Q: What does r²SCAN+rVV10 give for Cs2SrThSe4 [P2/m]?
A: The volume is 35.5 Å³/atom.